At the mBEEF level, LaIrGe3 (No. 107) shows an average DOS within approximately ±0.2 eV of the Fermi level of 0.283 states/eV per atom.
At the HISS level, cubic ZrN (+4.5% shear deformation between [001] and [110]) shows an average DOS within approximately ±0.2 eV of the Fermi level of 0.260 states/eV per atom, an average band velocity magnitude at EF of 12.34 10⁵ m/s and a shear stress of 6.191 GPa.
According to r2SCAN+rVV10, Co4Ti3Al (No. 229) has an average DOS within approximately ±0.2 eV of the Fermi level of 0.452 states/eV per atom, a spin polarisation in the vicinity of the Fermi level of 82.21 % and a largest single-site spin moment (m_max) of 1.163 μ_B.
At the rVV10 level, TiAlTa2C4 (No. 10) shows an average DOS within approximately ±0.2 eV of the Fermi level of 0.220 states/eV per atom.
According to HSE, TaNi2Cu (No. 119) has an average DOS within approximately ±0.2 eV of the Fermi level of 0.811 states/eV per atom and an average band velocity magnitude at EF of 2.320 10⁵ m/s.
According to r2SCAN+rVV10, Hf2MnFeRu4 (No. 139) has an average DOS within approximately ±0.2 eV of the Fermi level of 0.533 states/eV per atom, a spin polarisation in the vicinity of the Fermi level of 65.44 % and a largest single-site spin moment (m_max) of 3.711 μ_B.
At the GGA-PBEsol level, Ti5Te (Cmmm) (at 12 GPa) shows an average DOS within approximately ±0.2 eV of the Fermi level of 1.327 states/eV per atom.
According to TM, Hf4PtPd (No. 123) (+2.4% strain along [001], no Poisson relaxation) has an average DOS within approximately ±0.2 eV of the Fermi level of 0.587 states/eV per atom and a tension-positive uniaxial stress of 4.152 GPa.